DFT results

Q: What does rSCAN give for RbNa2H3 in Immm (+1.5% uniaxial strain along [001])?
A: The volume is 18.3 Å³ per atom.